Calculated properties

formula	space group	system	functional	remark	result
(110)-oriented Si surface capped with Cl atoms	-	reaction AsH3(g) + Cl* → AsH2* + HCl(g) (exchange with a surface group; the two bonds swap partners) at a surface Si atom, 1.25 nm² cell	HSE06-D3(BJ)//r2SCAN+rVV10 with a CCSD(T) cluster correction	not checked against measurements; includes a rearrangement after desorption; includes the strain of a crowded layer	overall ΔE‡ including the desorption step (greatest rise from any state to any that follows it) 3.31 eV
gas-phase reaction GaMe2(nBu) → GaHMe2 + C4H8	-	C4H8: 1-butene	CCSD(T)//PBE0-D3(BJ)	not checked against measurements	ΔH(298 K) of reaction 106.2 kJ mol⁻¹
beta-Si3N4	P63/m	interstitial Au	hybrid DFT (HSE06)	-	shortest Au–N bond length, q = +1 2.36 Å; shortest Au–N bond length, q = 0 2.53 Å; shortest Au–Si bond length, q = -1 2.62 Å
monoclinic HfO2 (P21/c) with Al on 6.25% of its metal sites, 1.56% of its O sites vacant as charge compensation and an extra 1.56% vacant without it	-	stress-free, one quasi-random Hf30Al2O62 cell	HSE06 on r2SCAN+rVV10 geometries	not checked against measurements	calculated VBM–CBM gap (counting any defect levels) 2.95 eV
a regular In-O bond near the interface of amorphous Al2O3 on amorphous InGaZnO4	-	3.3 Å into the amorphous InGaZnO4 from interface 2, total charge 0, reaction: In-O + HF → In-F + H-O	DFT (r2SCAN)	one path at one site in one model; the start was held apart, and is no minimum; the start is hardly a minimum; the path dips below its start; not checked against measurements	energy change from the isolated neutral site and gaseous HF to the initial state -0.11 eV
clean Cu(111)	-	reaction Ru(EtCp)2 → Ru(EtCp)* + EtCp* (Ru(EtCp)2 = bis(ethylcyclopentadienyl)ruthenium) at a full inhibitor layer of butylamine (bound by BuNH2 → C4H10N* + ½ H2; 6.1 per nm²), less one molecule per cell,, 1.48 nm² cell, gas at 10 Pa	transition-state theory on rev-vdW-DF2//r2SCAN+rVV10	not checked against measurements; from a constrained structure, not a true saddle; the final products' energy is unknown; the inhibitors move aside, over an unknown barrier; with estimated vibrations	lg(r_net / s⁻¹) per site, competing pathways excluded, T = 150 °C -69.7; lg(r_net / s⁻¹) per site, competing pathways excluded, T = 250 °C -56.5; lg(r_net / s⁻¹) per site, competing pathways excluded, T = 350 °C -47.5
the reaction SiH3OH* → SiH3* + OH* on Mo(110)	-	-	rev-vdW-DF2	it probably has a faster way to split	dTS(O-Si), breaking bond 2.46 Å; ν_imag of the transition state (magnitude, slab frozen) 199 1/cm; net charge on the adsorbate at the saddle point (Bader partitioning) -0.92 e; ZPVE correction to the forward barrier height -0.01 eV
monolayer GeS in the SnS structure	-	at -2% biaxial strain, in a form with no polar shift, on the polar form's lattice	DFT (LDA)	not checked against measurements	total-energy difference E − E(polar) 47.59 meV per 4-atom cell
polar orthorhombic (Pca21) ZrO2 with La on 12.5% of the cation sites and compensating vacancies on 3.12% of the O sites	-	(001) film at +2% biaxial strain, one quasi-random Zr28La4O62 cell	r2SCAN+rVV10	the polar phase is strongly distorted	crystallographic density 5.880 g/cm3; effective IR-active phonon frequency 235 1/cm
bare TiN(100)	-	reaction Ru(chd)(CO)3 → C9H7O3Ru* + H* (by C-H scission, on the surface's metal atoms; Ru(chd)(CO)3 = tricarbonyl(1,3-cyclohexadiene)ruthenium) at a full inhibitor layer of acetic acid (bound by AcOH → C2H3O2* + ½ H2; 5.6 per nm²), 1.78 nm² cell, gas at 10 Pa	transition-state theory on rev-vdW-DF2//r2SCAN+rVV10	not checked against measurements; from a constrained structure, not a true saddle; its electronic state is in doubt; with estimated vibrations	log k (base 10, k in s⁻¹) for the surface reaction from the adsorbed state at 250 °C -25.2
monoclinic zirconium(IV) oxide	P21/c	point defect O(i), charge -1, spin 1/2, about C1 symmetry, nucleus: Zr with 8 O at 2.06 to 2.37 Å, 2.36 Å from the atom with the most spin	r2SCAN on HSE06 geometries	this charge is never the stable one; the isotropic part is numerically unsure by about 3 MHz; the isotropic part lacks core polarization; in a test radical the isotropic part was over 25% off the all-electron value	⁹¹Zr isotropic hyperfine coupling constant 4.34 MHz
Zr_W–V_S complex in free-standing monolayer 2H-WS2	-	-	hybrid DFT (HSE06)	such sites, shapes and spins missed their lab check	nearest-neighbor Zr–S distance in charge state +1 2.48 Å; atomic charge of Zr by Bader partitioning, total charge +1 1.85 e; nearest-neighbor Zr–S distance in charge state 0 2.47 Å; atomic charge of Zr by Bader partitioning, total charge 0 1.83 e; M_tot (spin only, q = -1) 1 μ_B; nearest-neighbor Zr–S distance in charge state -1 2.49 Å
the gas-phase dissociative electron attachment e⁻ + CoEt(CO)3 → Co(CO)3⁻ + C2H5	-	-	PBE0-D3(BJ)//ωB97X-D3(BJ)	not checked against measurements; the double hybrid and the other functionals disagree	reaction threshold energy from thermochemistry at 0 K 0.12 eV
Co_6 cluster on the clean TaC(100) surface	-	lowest form found, unreacted with the surface	r2SCAN+rVV10	this method missed its lab check; a larger cell may hold a lower, longer shape	energy gain per atom on clustering of isolated adatoms (positive if clustering is favourable) 0.99 eV; dissociation energy for loss of one atom as an isolated adatom 1.02 eV; binding energy per atom relative to free atoms (positive = bound) 3.97 eV; ΔE of fission into supported clusters of size 4 and 2 1.03 eV; ΔE of fission into supported clusters of size 3 and 3 1.37 eV
isolated Al atom dissolved in low-density a-SiO2	-	charge 0, mean over cells' lowest sites	DFT (r2SCAN)	the glass is a bond-switching model	net Bader charge of Al 2.59 e; spin moment of the whole cell (N↑ − N↓) 1 μ_B
GaAs (F-43m) with Si on 3.12% of the Ga sites (6.9×10²⁰ cm⁻³)	-	periodic array of neutral dopants, at the undoped r2SCAN lattice, no spin-orbit coupling	HSE06 on r2SCAN geometries	this method missed its lab check	calculated change in Eg with doping (host-like valence edge to host-like conduction edge) -0.077 eV
the reaction CH2NH* → CH2N* + H* on W(110)	-	-	rev-vdW-DF2	not checked against measurements	ΔEr (each adsorbed species calculated separately) -0.61 eV
amorphous InGaZnO4 with a low mass density of 5.24 g cm⁻³	-	O atom (bonded to 1 In, 1 Ga and 1 Zn; 2.82 Å from the defect) at an O vacancy holding two H (charge +2; as one H on metal and a hydroxyl; the missing O was bonded to 2 Ga and 1 Zn; nearest metals Ga at 1.8 Å, Zn at 2.0 Å, Ga at 2.7 Å, Zn at 3.1 Å and Zn at 3.6 Å)	LAK on r2SCAN geometries	such values missed their lab check; a learned potential made the glass	¹⁷O quadrupole coupling constant (C_Q) 5.23 MHz
adsorbate-free TiN(100) paired with non-crystalline HfO2 bearing 6.7 OH per square nanometre	-	initial uptake of MoO2Cl2 after the inhibitor pyridine (100 Pa; a full layer wherever it stays), precursor at 10 Pa	transition-state theory on r2SCAN+rVV10 (no better than guessing on published processes)	this method missed its lab check on sticking probabilities; first steps on ideal surfaces, not a film's selectivity; one patch of a glass that a learned potential made; this approach missed its lab check on selectivity; uptake on TiN(100) is rough	log₁₀ of the uptake selectivity ratio, TiN(100) over HfO2, at 250 °C -0.6
a 4-atom Cu cluster on bare GaAs(110)	-	lowest form found, unreacted with the surface	r2SCAN+rVV10	this method missed its lab check; an atom lies within the surface; rests on an intact structure that is metastable against reacting with the surface	energy gain per atom on clustering of isolated adatoms (positive if clustering is favourable) 0.68 eV; dissociation energy for loss of one atom as an isolated adatom 1.22 eV; energy per atom relative to the bulk metal 0.98 eV; binding energy per atom relative to free atoms (positive = bound) 3.15 eV; ΔE of fission into supported clusters of size 2 and 2 0.46 eV
Tl-doped Ge (Fd-3m, 3.12 at.% substitutional Tl, 1.4×10²¹ cm⁻³)	-	periodic array of neutral dopants, at the undoped r2SCAN lattice, no spin-orbit coupling, conduction band edge taken at L	TASK on r2SCAN geometries	not checked against measurements	CBM-referenced Gamma-valley energy of the dopant-free host -0.077 eV; Δ(EΓ − Ec) of the Γ conduction valley on doping -0.002 eV; undoped-host conduction valley offset from the CBM at 0.81 along Γ→X 0.439 eV; shift in CB valley position relative to EC after doping, at 0.81 of the distance from the zone center to X -0.008 eV
[Hf(C2H5NO2)(OH)2(H2O)3]²⁺ dissolved in water	-	distorted pentagonal bipyramidal, singlet, ligand bound by 2 carboxyl O, protonated at amine N; ligand, in any protonation state: glycinate	B3LYP-D4/C-PCM with no outer waters	-	bond distance from hafnium to the nearest carboxyl oxygen of the ligand 2.320 Å; maximum bond length d(Hf–O) to the ligand's carboxyl oxygen 2.346 Å; shortest Hf–OH bond length 1.930 Å; longest Hf–OH bond length 2.002 Å; min. Hf–water bond length 2.238 Å; maximum Hf–O distance to coordinated water 2.282 Å
fluorinated wurtzite ZnO(10-10), with 11.9 F per nm²	-	O atom (in CHO2; bonded to C, and to Zn of the surface) of reacted HCOOH (split into CHO2 (on Zn) and H (on O)), coverage 0.75 per nm²	r2SCAN ΔSCF on r2SCAN+rVV10 geometries	not checked against measurements; the surface is metastable, as it has a lower form; other products may be lower	O 1s binding energy minus that of O bonded to C in gaseous HCOOH -0.11 eV; O 1s XPS shift due to initial-state effects, relative to C-bound O in HCOOH vapor 1.78 eV; final-state contribution to the O 1s core-level shift relative to O bonded to C in gas-phase HCOOH -1.89 eV
CuAu-ordered GaAlAs2	P-4m2	Bi on Ga's site, an ordered alloy	DD-RSH-CAM	-	zero-phonon line (ZPL) for electron capture at q = +1 1.08 eV; E_rel (e⁻ capture at q = +1) 0.16 eV; average phonon energy for electron capture in charge state +1 30 meV; lower bound on the Huang–Rhys factor S for electron capture in charge state +1 5.2; classical activation energy for non-radiative electron capture by a centre of charge +1 1.36 eV; vertical emission energy for radiative electron capture by the +1 state 0.93 eV